Computed values

r2SCAN+rVV10 predicts that hexagonal ScAgGa (space group P6₃/mmc) has a density of 6.79 g cm⁻³, a cohesive energy of 3.92 eV per atom and a N(EF) of 0.573 per eV per atom.
r2SCAN+U predicts that orthorhombic LiZn₂CoMn₂O₈ (space group C222₁) has a density of 5.31 g cm⁻³ and an energy relative to the most stable decomposition products of 3 meV per atom.
r2SCAN+rVV10 predicts that AlCrGeSe5 (space group P-1) has an enthalpy of formation of -0.69 eV per atom.
DFT (r2SCAN) predicts that tetragonal W₅Si₂ (space group I4/mmm) has an enthalpy of formation of -0.13 eV per atom.
DFT (r2SCAN) gives trigonal Ag₃Ge₂ (space group P3̄m1) a calculated bandgap energy of 0.00 eV.
r2SCAN+rVV10 predicts that tetragonal GeTeSe (space group I4₁/a) has a density of 4.17 g cm⁻³, an energy relative to the most stable decomposition products of 72 meV per atom and a cohesive energy of 3.19 eV per atom. Experimentally, GeTeSe (β) has a density of 5.2 g/cm³ (phase obtained by shock compression).
hybrid DFT (HSE06) gives monoclinic Cs₂K₂PtC₂I₂ (space group C2/m) a calculated smallest valence-to-conduction band separation at the same k-point of 1.72 eV.
r2SCAN+rVV10 gives orthorhombic ScNiAg₃Bi₃ (space group Amm2) a density of 9.75 g cm⁻³, an energy relative to the most stable decomposition products of 48 meV per atom, a cohesive energy of 3.50 eV per atom and a N(EF) of 0.21 per eV per atom.
DFT (r2SCAN) predicts that WC-type RuB has an εd of occupied Ru states of -3.64 eV.
r2SCAN+U gives monoclinic Be₃AlCrVO₈ (space group P2₁/m) a density of 4.01 g cm⁻³.
rev-vdW-DF2 predicts that monoclinic LiTiSCl₃ (space group P2/m) has an enthalpy of formation of -1.71 eV per atom.
r2SCAN+rVV10 predicts that monoclinic Cr₂IrSe₅ (space group C2/c) has a maximum atomic magnetic moment μ_max of 2.74 μB, a magnetic polarization J of 0.00 T, a Fermi-level spin polarization magnitude of 0.00 % and a ferromagnetic stabilization energy relative to the lowest competing magnetic order of -20 meV per magnetic atom.